| Crystal | Case | Theory | Remark | Result |
|---|---|---|---|---|
| reaction Ru(CH2CHCH2)2(cod)* → Ru(cyclo[CCH2CH2CHCHCH2CH2CH])(CH2CHCH2)2* + H* on Ru(0001) precovered with 7.5 O per nm² | 1.59 nm² cell, cod: 1,5-cyclooctadiene | harmonic transition-state theory on r²SCAN+rVV10//rev-vdW-DF2 | the same calculation in rev-vdW-DF2 missed its lab check on clean surfaces' barriers; the barrier may be too high, as the path starts above the reactants' lowest state; any barrier to entering the layer is left out; may be too fast, as any rise to the separated fragments isn't counted | log10(reaction probability per collision from the gas) at 300 °C, site blocking by the layer ignored -0.2 |
| amorphous In-Ga-Zn-O (In:Ga:Zn = 2:1:2) | O atom (bonded to 2 In, 1 Ga and 1 Zn at 1.90 to 2.19 Å), pristine, quenched model 6 | LAK on r²SCAN geometries | such values missed their lab check; a learned potential made the glass | ¹⁷O NMR quadrupolar coupling parameter C_Q -1.25 MHz |
| ZrCl4 adsorbed on bare IrO2(110) | coverage 0.83 per nm², reacted: split into ZrCl3 (on Ir and O) and Cl (on Ir), 1 Zr-Cl bond opened | vdW-DF2 | the same calculation in r2SCAN+rVV10 missed its lab check; the thin slab distorts; other products may be lower | reactive adsorption energy relative to the gas-phase molecule (negative = exothermic) -4.26 eV |
| C adatom with one dangling bond and three Si back-bonds, positioned over a second-layer C, near the 4H-SiC/SiO2 interface on the polar faces | 0.5 Å into the amorphous SiO2 from interface 1, the Si face, (0001), of 4H-SiC against SiO2, total charge 0, reaction: C• + HF → C-F + H | hybrid DFT (HSE06) | one path at one site in one model; the released atom ends up bonded, not free; an end point may not be fully relaxed; the path dips below its start; not checked against measurements | energy of the reaction-path starting point relative to the neutral dangling bond and HF at infinite separation -0.14 eV |
| amorphous oxide of In and Ga in the atomic ratio 1:2 | In atom (bonded to 5 O; 3.19 Å from the defect) at an O vacancy holding one H (charge -1; as H on metal; the missing O was bonded to 3 Ga; nearest metals Ga at 1.6 Å, Ga at 2.1 Å, Ga at 2.9 Å, In at 3.1 Å and In at 3.4 Å) | DFT (r2SCAN) | not checked against measurements; a learned potential made the glass; metals trap two of the electrons, and in HSE06 such forms are almost never as stable as charge +1; includes a lasting rearrangement of the glass; without the cell's charged background, about 0.2 eV higher per unit of positive charge; with the core hole its sign may differ | initial-state In 1s core-level shift (CLS) from the mean In binding energy in the defect-free film 0.15 eV; ΔE_B(In 1s, initial state) with respect to the same site in the defect-free cell -0.10 eV |
| Si (silicon) | substitutional Ir atom (IrSi), μ_tot(q = +1) = 0 μB, μ_tot(q = 0) = 1 μB | DFT (r2SCAN) | such energies were too low in their lab check | classical (Franck-Condon) emission energy for radiative electron capture at charge +1 0.27 eV; vertical photoionization energy for electron emission from charge state 0 0.46 eV; photon energy of vertical emission on hole capture at charge 0, if radiative 0.31 eV; optical ionization energy (vertical) for hole detrapping from charge +1 0.51 eV |
| reaction SiCH3* → CH3* + Si* on Si/Ti-terminated C54-TiSi2(131) (axes a < b < c) | - | harmonic transition-state theory on optB88-vdW//rev-vdW-DF2 | the same calculation in rev-vdW-DF2 missed its lab check on barriers | log10 of the forward rate constant in s⁻¹ at 200 °C 7.6; log10 of the forward rate constant in s⁻¹ at 300 °C 8.5; log10 of the forward rate constant in s⁻¹ at 400 °C 9.2; log10(k_rev/s⁻¹) at 300 °C, per site at unit coverages 9.8 |
| amorphous In-Ga-Zn-O (In:Ga:Zn = 10:1:1) | In atom (bonded to 5 O; 3.47 Å from the defect) at an O vacancy (charge 0; the missing O was bonded to 2 Ga and 1 Zn; nearest metals Ga at 1.5 Å, Ga at 1.7 Å, Zn at 2.1 Å, Ga at 3.2 Å and In at 3.5 Å) | HSE06 on r²SCAN geometries | such values missed their lab check, which had only other elements; a learned potential made the glass; it may ionize in a larger cell | quadrupole coupling constant C_Q of ¹¹⁵In -261 MHz |
| hafnon (hafnium silicate) | Al–Ti defect pair (AlSi–TiHf), charge +1, spin 1, about C1 symmetry, nucleus: O with 1 Si at 1.65 Å, 1 Hf at 2.18 Å and 1 Ti at 2.29 Å, 4.03 Å from the atom with the most spin | r²SCAN on HSE06 geometries | - | net spin within the atom's Voronoi cell 0.328 electrons |
| Te_S point defect in 1L Janus MoSSe (2H), free-standing | - | rev-vdW-DF2 | not checked against measurements | neutral formation energy referenced to solid Te and α-S 0.98 eV |
| α-quartz silica | F–vacancy defect pair (FO–VO), N↑ − N↓ equivalent to 1 μB at q = 0 and 0 μB at q = -1, higher-lying local minimum at q = -1 | hybrid DFT (HSE06) | such barriers missed their lab check, and real ones can be far lower | classical electron-capture energy barrier from the crossing of the configuration-coordinate curves, initial charge 0 0.01 eV; activation barrier for capture of an electron at charge 0, Marcus model 0.01 eV |
| GaN (gallium nitride) | K at the Ga position (KGa), charge 0, spin 1, about Cs symmetry, nucleus: N with 4 Ga at 1.92 to 1.96 Å, 2.84 Å from the atom with the most spin, mean of 2 alike | hybrid DFT (HSE06) | - | p contribution to the site's PAW-sphere spin magnetisation 0.031 electrons |
| the aqueous cleavage of the Si-O bond of Si(GeH3)3-OH (a cluster model of SiGe) by water (helped by H3PO4) | 3 further explicit waters, etchant at 1 mol/L, associative path | ωB97M-V/SMD//B3LYP-D4 | this method missed its lab check; the change with temperature is unreliable | ΔG‡ at 80 °C (maximum rise in G from the reactants or any prior minimum) 88.0 kJ/mol; log10 k (Eyring, per bond, k in s⁻¹, 80 °C, 1 M etchant) -0.2; ΔG‡ at 160 °C (maximum rise in G from the reactants or any prior minimum) 104.6 kJ/mol; log10 k (Eyring, per bond, k in s⁻¹, 160 °C, 1 M etchant) 0.3 |
| the aqueous cleavage of the Si-O bond of Si(C(CH3)3)(CH3)2-OSiH3 (a cluster model of a silylated oxide or low-k film) by HF | 3 further explicit waters, etchant at 1 mol/L, direct path with no adduct | LC-ωPBE-D3(BJ)/SMD//B3LYP-D4 | this method missed its lab check | Gibbs energy change ΔG for forming the prereaction complex from the separated reactants at 25 °C 25.0 kJ/mol; G_rel of the TS (Si–F formation + Si–O scission + 4 H transfers, 25 °C, zero at isolated reactants) 124.2 kJ/mol; Gibbs energy ΔG of the post-reactive complex relative to the reactants at infinite separation (25 °C) 17.2 kJ/mol |
| hydroxylated rutile SnO2 (110) surface with terminal and bridging OH densities of 4.7 and 4.7 nm⁻² respectively | reaction O-H* + SiH3(NiPr2) → O-SiH3* + HNiPr2 (first ligand exchange), 1.29 nm² surface cell | transition-state theory on r²SCAN+rVV10 | this method missed its lab check on barriers; a higher saddle may lie on the way; a lower path may exist; other bonds change too; sensitive to the slab's thickness | log10 of the rate constant in s⁻¹ from the adsorbed state at 100 °C 11.1; log10 of the rate constant in s⁻¹ from the adsorbed state at 200 °C 11.4; log10 of the rate constant in s⁻¹ from the adsorbed state at 300 °C 11.5; log10 of the rate constant in s⁻¹ from the adsorbed state at 400 °C 11.7 |
| amorphous Si3N4 with 4.3 F and 4.3 NH per nm² | band of the N-H stretch of hydrogen-bonded NH bonded to two Si (2 modes per cell), 1.2 nm² cell | r²SCAN+rVV10 | such values missed their lab check in r2SCAN+rVV10; one small patch, and a learned potential made the glass | lower end of the band's harmonic frequency range 3507 cm-1; maximum harmonic wavenumber among the band's modes 3534 cm-1 |